Computed values

Compound, Case, Method, Remark, Result
"aminated monoclinic HfO2(001), with 3.8 bridging NH2 and 3.8 bridging OH per nm², then modified (added HCl: 5.7 per nm²)", "recoil ejection of Cl from the surface, kick along the outward normal to the Cl atom, which has no covalent bonds to the surface and lies 0.08 Å below the highest atom, 1.06 nm² cell at 0 K", HSE06 on r²SCAN geometries, "not checked against measurements; it's an ion on the surface but leaves neutral, so this includes moving an electron", ΔE for removal of neutral Cl to infinity (all atoms frozen) 5.28 eV
a-Ga-Zn-O (cation ratio Ga:Zn = 1:5), "O atom (bonded to 1 Ga and 3 Zn; 3.30 Å from the defect) at an O vacancy (charge 0; the missing O was bonded to 4 Zn; nearest metals Zn at 1.6 Å, Zn at 1.7 Å, Zn at 1.7 Å, Zn at 2.0 Å and Zn at 3.1 Å)", LAK on r²SCAN geometries, such values missed their lab check; a learned potential made the glass, NQCC C_Q for ¹⁷O 3.70 MHz